Calculated properties

DFT-PBEsol gives rhombohedral Li2Nb2O3Se3 in #146 a V/N of 16 Å³ per atom. DFT-r2SCAN predicts that monoclinic HfZrSn2S8 in #12 has a heat of formation of -1.1 eV per atom. revPBE gives orthorhombic TiW2 in #65 a DOS within ~0.2 eV of EF of 0.988 states/eV per atom. GFN1-xTB (tight binding) gives NbWMo2S8 in Cm a V/N of 17 Å³ per atom.